Calculated properties

- In6GeSSe4, atomically thin sheet: HSE06 (remark: doubtful: this k-mesh is coarse for a metal) WF 4.28 eV
- Mn2PBr in P3m1: PET-OMat-S (machine-learned potential) (remark: doubtful: it includes the strain energy of another functional's geometry) E_form -0.08 eV per atom